At the r²SCAN level, cubic MgZrCuZn (space group F4̄3m, cubic) shows a reflectance (450 nm) of 54 %, a reflectance (550 nm) of 49 %, a reflectance (633 nm) of 52 % and a reflectance (650 nm) of 54 %.
At the r²SCAN level, tetragonal Ta₆Mo (space group I4/mmm, tetragonal) shows a reflectance (450 nm) of 47 %, a reflectance (550 nm) of 45 %, a reflectance (633 nm) of 47 % and a reflectance (650 nm) of 48 %.
According to r²SCAN, orthorhombic LaCuSn₂ (space group Cmcm, orthorhombic) has a reflectance (450 nm) of 50 %, a reflectance (550 nm) of 53 %, a reflectance (633 nm) of 56 % and a reflectance (650 nm) of 57 %.
At the r2SCAN+rVV10 level, orthorhombic Sr₃Pt₂Sb₃ (space group Cmcm, orthorhombic) shows a reflectance (450 nm) of 41 %, a reflectance (550 nm) of 39 %, a reflectance (633 nm) of 43 % and a reflectance (650 nm) of 43 %.
At the r²SCAN level, Sc2Pd3Zn (space group P-3m1) shows a reflectance (450 nm) of 30 %, a reflectance (550 nm) of 38 %, a reflectance (633 nm) of 55 % and a reflectance (650 nm) of 60 %.
At the r2SCAN+rVV10 level, monoclinic Cs₂Se₃S₂ (space group C2/m, monoclinic) shows a reflectance (450 nm) of 24 %, a reflectance (550 nm) of 23 %, a reflectance (633 nm) of 24 % and a reflectance (650 nm) of 25 %.
At the r²SCAN level, Ca2HfNbN4 (space group P2/m) shows a reflectance (450 nm) of 30 %, a reflectance (550 nm) of 20 %, a reflectance (633 nm) of 14 % and a reflectance (650 nm) of 13 %.
According to r²SCAN, tetragonal Ti₄NiRh₃ (space group P4/mmm, tetragonal) has a reflectance (450 nm) of 48 %, a reflectance (550 nm) of 41 %, a reflectance (633 nm) of 47 % and a reflectance (650 nm) of 49 %.
At the r2SCAN+rVV10 level, tetragonal LaScSb (space group P4/nmm, tetragonal) shows a reflectance (450 nm) of 37 %, a reflectance (550 nm) of 33 %, a reflectance (633 nm) of 39 % and a reflectance (650 nm) of 40 %.
According to r²SCAN, Ca4ScSn3 (space group I4/mcm) has a reflectance (450 nm) of 46 %, a reflectance (550 nm) of 49 %, a reflectance (633 nm) of 47 % and a reflectance (650 nm) of 47 %.
According to r²SCAN, orthorhombic Nb₁₃W₃ (space group Amm2, orthorhombic) has a reflectance (450 nm) of 57 %, a reflectance (550 nm) of 56 %, a reflectance (633 nm) of 58 % and a reflectance (650 nm) of 58 %.
At the r²SCAN level, In8GaBi2 (space group C2/m) shows a reflectance (450 nm) of 79 %, a reflectance (550 nm) of 80 %, a reflectance (633 nm) of 80 % and a reflectance (650 nm) of 80 %.
According to r²SCAN, tetragonal Ti₂Pt₂Au (space group P4/mbm, tetragonal) has a reflectance (450 nm) of 45 %, a reflectance (550 nm) of 54 %, a reflectance (633 nm) of 55 % and a reflectance (650 nm) of 55 %.
At the r²SCAN level, Heusler CeCu₂In shows a reflectance (450 nm) of 37 %, a reflectance (550 nm) of 38 %, a reflectance (633 nm) of 51 % and a reflectance (650 nm) of 54 %.
According to r²SCAN, rhombohedral Li₂RhSi₂ (space group R3̄m, rhombohedral) has a reflectance (450 nm) of 40 %, a reflectance (550 nm) of 47 %, a reflectance (633 nm) of 42 % and a reflectance (650 nm) of 41 %.
At the r²SCAN level, rhombohedral Sr₂Ca₂Pd₁₅ (space group R3̄m, rhombohedral) shows a reflectance (450 nm) of 53 %, a reflectance (550 nm) of 57 %, a reflectance (633 nm) of 59 % and a reflectance (650 nm) of 59 %.
At the r²SCAN level, CoRh3Ga2 (space group P4/mmm) shows a reflectance (450 nm) of 57 %, a reflectance (550 nm) of 54 %, a reflectance (633 nm) of 51 % and a reflectance (650 nm) of 50 %.
At the r²SCAN level, orthorhombic Ca₂Cu₅Ga₅ (space group Pmmm, orthorhombic) shows a reflectance (450 nm) of 59 %, a reflectance (550 nm) of 59 %, a reflectance (633 nm) of 59 % and a reflectance (650 nm) of 60 %.
At the r²SCAN level, rhombohedral AgHf₄S₈ (space group R3̄m, rhombohedral) shows a reflectance (450 nm) of 34 %, a reflectance (550 nm) of 28 %, a reflectance (633 nm) of 23 % and a reflectance (650 nm) of 23 %.
According to r²SCAN, hexagonal Zr₆SiTe₂ (space group P6̄2m, hexagonal) has a reflectance (450 nm) of 42 %, a reflectance (550 nm) of 61 %, a reflectance (633 nm) of 64 % and a reflectance (650 nm) of 63 %.
According to r²SCAN, MgAuIn (space group F-43m) has a reflectance (450 nm) of 29 %, a reflectance (550 nm) of 83 %, a reflectance (633 nm) of 87 % and a reflectance (650 nm) of 87 %.
According to r²SCAN, Ti2WPt (space group P4/mmm) has a reflectance (450 nm) of 55 %, a reflectance (550 nm) of 60 %, a reflectance (633 nm) of 65 % and a reflectance (650 nm) of 66 %.
According to r²SCAN, Sc4PdPt2Ag (space group R-3m) has a reflectance (450 nm) of 21 %, a reflectance (550 nm) of 40 %, a reflectance (633 nm) of 52 % and a reflectance (650 nm) of 54 %.
According to r²SCAN, orthorhombic Y₅PtAg₂ (space group Pbam, orthorhombic) has a reflectance (450 nm) of 42 %, a reflectance (550 nm) of 50 %, a reflectance (633 nm) of 56 % and a reflectance (650 nm) of 57 %.
At the r²SCAN level, monoclinic HfZrNiP (space group P2₁/m, monoclinic) shows a reflectance (450 nm) of 43 %, a reflectance (550 nm) of 43 %, a reflectance (633 nm) of 45 % and a reflectance (650 nm) of 46 %.
According to r²SCAN, cubic Ta₆IrSb (space group Pm3̄, cubic) has a reflectance (450 nm) of 56 %, a reflectance (550 nm) of 63 %, a reflectance (633 nm) of 65 % and a reflectance (650 nm) of 64 %.
According to r²SCAN, rhombohedral LaNiRu₂Ga₄ (space group R3̄m, rhombohedral) has a reflectance (450 nm) of 51 %, a reflectance (550 nm) of 51 %, a reflectance (633 nm) of 50 % and a reflectance (650 nm) of 51 %.
At the r²SCAN level, Zr2NbGa (space group P4/mmm) shows a reflectance (450 nm) of 55 %, a reflectance (550 nm) of 50 %, a reflectance (633 nm) of 54 % and a reflectance (650 nm) of 54 %.
According to r²SCAN, Ca2RhCu3Ga4 (space group P-4m2) has a reflectance (450 nm) of 60 %, a reflectance (550 nm) of 68 %, a reflectance (633 nm) of 73 % and a reflectance (650 nm) of 73 %.
According to r²SCAN, orthorhombic IrCuB (space group Fdd2, orthorhombic) has a reflectance (450 nm) of 47 %, a reflectance (550 nm) of 49 %, a reflectance (633 nm) of 50 % and a reflectance (650 nm) of 51 %.
At the r²SCAN level, tetragonal TiNb₄Ir₅ (space group P4/mmm, tetragonal) shows a reflectance (450 nm) of 61 %, a reflectance (550 nm) of 57 %, a reflectance (633 nm) of 53 % and a reflectance (650 nm) of 52 %.
According to r²SCAN, monoclinic Zr₃InN (space group C2/m, monoclinic) has a reflectance (450 nm) of 52 %, a reflectance (550 nm) of 52 %, a reflectance (633 nm) of 52 % and a reflectance (650 nm) of 52 %.